First-principles data

crystal, system, theory, remark, result
interstitial O near the interface of amorphous ZrO2 on amorphous Al2O3, "4.9 Å into the amorphous Al2O3 from interface 1, bonded to 2 Al + 1 O at charge +2, bonded to 4 Al at charge -2", HISS, one site in one model; the glass itself may hold the carrier; not converged with the cell's size; the same calculation in HSE06 missed its lab check, +2/+1 CTL referenced to the VBM of amorphous ZrO2 0.65 eV
oxygen vacancy near the a-ZrO2/a-SiO2 interface, "2.7 Å into the amorphous SiO2 from interface 2, at a site bonded to 2 Si", HSE06, one site in one model; not converged with the cell's size; this method missed its lab check, "+2/0 CTL referenced to the VBM of amorphous ZrO2 2.98 eV; thermodynamic transition level (+2/0), energy below the conduction band minimum of amorphous ZrO2 2.08 eV; +2/0 CTL referenced to the VBM of amorphous SiO2 3.47 eV; thermodynamic transition level (+2/0), energy below the conduction band minimum of amorphous SiO2 4.01 eV"